Simulation summary

* CaLu2O4 (Fd-3m): AM05 ν_VRH 0.323, longitudinal wave velocity of the polycrystalline aggregate 5.101 km s⁻¹, vt (polycrystal) 2.611 km s⁻¹, Debye temperature from elastic constants 353.7 K